Simulation summary

[rev-vdW-DF2] the reaction Mo(N(CH3)2)4* → Mo(CH3NCH2)(N(CH3)2)3* + H* on Si-terminated tetragonal MoSi2(112) precovered with 4.8 H per nm², 1.65 nm² cell (remark: the surface itself rearranges): r(C···H) of the scissile bond in the transition structure = 1.62 angstrom, absolute value of the transition-state imaginary frequency, frozen slab = 754 cm-1, q_ads(TS), net Bader charge = -0.74 e, change in forward activation energy on including zero-point energy = -0.20 eV